First-principles data

formula, theory, remark, Schottky barrier Φ_n [eV], Schottky barrier Φ_p [eV]
"Mo3Ge (100) on top of ferroelectric orthorhombic ZrO2 (110), fit 3", r2SCAN+rVV10 with HSE06 band edges, this method failed a lab check: a barrier's change between two metals on one substrate, 1.33, 4.17